{"compound": "interstitial O defect in the near-interface region of an amorphous HfO₂/monolayer WS₂ stack", "system": "within amorphous HfO₂, 3.7 Å off interface 2, attached to 2 Hf in charge state q = 0, to 4 Hf in charge state q = -2", "method": "HSE06+D3(BJ)", "remark": "one site in one model; shallow levels aren't counted; includes a wider rearrangement of the stack; the defect moves or rebonds away from this site; its depth differs with its charge", "equilibrium charge state at EF = E_VBM of monolayer WS₂ [e]": 0.00, "stable charge state with the Fermi level at the conduction band minimum of monolayer WS₂ [e]": -2}